Computed values

- Cu2O(100) with a bridging OH density of 5.6 nm⁻², as a model of the native oxide on Cu, reaction Ru(tmm)(CO)3 → Ru(tmm)(CO)2* + CO (Ru(tmm)(CO)3 = tricarbonyl(trimethylenemethane)ruthenium) at a full inhibitor layer of acetic acid (bound by AcOH + OH* → C2H3O2* + H2O; 5.6 per nm²), 1.43 nm² cell, gas at 10 Pa: transition-state theory on HSE06-D3(BJ)//r²SCAN+rVV10 (remark: not checked against measurements; a surface atom is drawn up, over an unknown barrier; from a constrained structure, not a true saddle; its electronic state is in doubt; with estimated vibrations) log10 of the rate constant of the reaction from the adsorbed state in s⁻¹ (250 °C) -43.6